CHGNet 0.3.0 (machine-learned potential) run on Sr2RuMnO6 (P4/mbm) finished: frequency of the highest optical mode at Γ in the computed cell = 600.3 cm^-1, energy relative to the I4/m ordering = -0.936 meV atom⁻¹
DFT (PBEsol) run on Sb2O3 (P63mc), at 12 GPa finished: electron effective mass = 0.27 m_e